DFT results

With r2SCAN, we obtain for substitutional F on the O site in amorphous In-Zn-O (In:Zn = 2:1) (remark: a learned potential made the glass; not checked against measurements; the sites that gave a value needn't be typical) an RMS deviation of the O vacancy filling reaction energy from its site average (source ½F2, q = 0 unfilled and +1 filled, electron chemical potential at the CBM) of 0.54 eV.

Calculations on substitutional F on the O site in amorphous In-Zn-O (In:Zn = 1:3) with HSE06 (relaxed in HSE06) (remark: a learned potential made the glass; not checked against measurements; the sites that gave a value needn't be typical) yield an RMS deviation of the O vacancy filling reaction energy from its site average (source ½F2, q = 0 unfilled and +1 filled, electron chemical potential at the CBM) of 0.35 eV and an RMS deviation of the O vacancy filling reaction energy from its site average (source ½F2, q = +2 unfilled and +1 filled, electron chemical potential at the CBM) of 0.42 eV.

With DD-PBE0, we obtain for low-density amorphous InGaZnO4 (4.75 g/cm³) with one O atom replaced by N (remark: a learned potential made the glass; not checked against measurements, and a related check on crystals missed; the sites that gave a value needn't be typical) an RMS deviation of the O vacancy filling reaction energy from its site average (source ½N2, q = +2 unfilled and -1 filled, electron chemical potential at the CBM) of 0.60 eV.

With HISS, we obtain for substitutional N at the O site in a-InGaZnO with In:Ga:Zn = 2:1:2 (remark: a learned potential made the glass; not checked against measurements, and a related check on crystals missed) an RMS deviation of the O vacancy filling reaction energy from its site average (source ½N2, q = 0 unfilled and -1 filled, electron chemical potential at the CBM) of 0.55 eV and an RMS deviation of the O vacancy filling reaction energy from its site average (source ½N2, q = +2 unfilled and -1 filled, electron chemical potential at the CBM) of 0.90 eV.

With DD-PBE0, we obtain for substitutional Cl at the O site in a-InGaZnO with In:Ga:Zn = 1:2:1 (remark: a learned potential made the glass; not checked against measurements; the sites that gave a value needn't be typical) an RMS deviation of the O vacancy filling reaction energy from its site average (source ½Cl2, q = 0 unfilled and +1 filled, electron chemical potential at the CBM) of 0.61 eV and an RMS deviation of the O vacancy filling reaction energy from its site average (source ½Cl2, q = +2 unfilled and +1 filled, electron chemical potential at the CBM) of 0.52 eV.

Calculations on Cl on O's site in amorphous In-Ga-Zn oxide (In:Ga:Zn = 10:1:1) with r2SCAN (remark: a learned potential made the glass; not checked against measurements; the sites that gave a value needn't be typical) yield an RMS deviation of the O vacancy filling reaction energy from its site average (source ½Cl2, q = 0 unfilled and +1 filled, electron chemical potential at the CBM) of 0.66 eV and an RMS deviation of the O vacancy filling reaction energy from its site average (source ½Cl2, q = +2 unfilled and +1 filled, electron chemical potential at the CBM) of 0.34 eV.

With HSE06 (relaxed in HSE06), we obtain for substitutional Cl on the O site in amorphous In-Ga-O (In:Ga = 2:1) (remark: a learned potential made the glass; not checked against measurements; only 4 of 8 sites gave a value; the sites that gave a value needn't be typical) an RMS deviation of the O vacancy filling reaction energy from its site average (source ½Cl2, q = 0 unfilled and +1 filled, electron chemical potential at the CBM) of 0.66 eV.

Calculations on F occupying the oxygen site in a-In2O3 with HSE06 (relaxed in HSE06) (remark: a learned potential made the glass; not checked against measurements; the sites that gave a value needn't be typical) yield an RMS deviation of the O vacancy filling reaction energy from its site average (source ½F2, q = +2 unfilled and +1 filled, electron chemical potential at the CBM) of 0.49 eV.

Calculations on substitutional N on the O site in amorphous In-Zn-O (In:Zn = 1:5) with HSE06 (relaxed in HSE06) (remark: a learned potential made the glass; not checked against measurements, and a related check on crystals missed; the sites that gave a value needn't be typical) yield an RMS deviation of the O vacancy filling reaction energy from its site average (source ½N2, q = 0 unfilled and -1 filled, electron chemical potential at the CBM) of 0.39 eV and an RMS deviation of the O vacancy filling reaction energy from its site average (source ½N2, q = +2 unfilled and -1 filled, electron chemical potential at the CBM) of 0.71 eV.

With HSE06, we obtain for substitutional N at the O site in a-InGaZnO with In:Ga:Zn = 5:1:3 (remark: a learned potential made the glass; not checked against measurements, and a related check on crystals missed; the sites that gave a value needn't be typical) an RMS deviation of the O vacancy filling reaction energy from its site average (source ½N2, q = 0 unfilled and -1 filled, electron chemical potential at the CBM) of 0.87 eV and an RMS deviation of the O vacancy filling reaction energy from its site average (source ½N2, q = +2 unfilled and -1 filled, electron chemical potential at the CBM) of 0.88 eV.

Calculations on F on O's site in amorphous In-Ga-Zn oxide (In:Ga:Zn = 4:2:3) with HISS (remark: a learned potential made the glass; not checked against measurements) yield an RMS deviation of the O vacancy filling reaction energy from its site average (source ½F2, q = 0 unfilled and +1 filled, electron chemical potential at the CBM) of 0.34 eV.

Calculations on substitutional N at the O site in a-InGaZnO with In:Ga:Zn = 1:1:4 with r2SCAN (remark: a learned potential made the glass; not checked against measurements, and a related check on crystals missed; the sites that gave a value needn't be typical) yield an RMS deviation of the O vacancy filling reaction energy from its site average (source ½N2, q = 0 unfilled and -1 filled, electron chemical potential at the CBM) of 0.54 eV and an RMS deviation of the O vacancy filling reaction energy from its site average (source ½N2, q = +2 unfilled and -1 filled, electron chemical potential at the CBM) of 0.50 eV.

With HISS, we obtain for substitutional N at the O site in a-InGaZnO with In:Ga:Zn = 2:1:1 (remark: a learned potential made the glass; not checked against measurements, and a related check on crystals missed) an RMS deviation of the O vacancy filling reaction energy from its site average (source ½N2, q = 0 unfilled and -1 filled, electron chemical potential at the CBM) of 0.59 eV and an RMS deviation of the O vacancy filling reaction energy from its site average (source ½N2, q = +2 unfilled and -1 filled, electron chemical potential at the CBM) of 0.76 eV.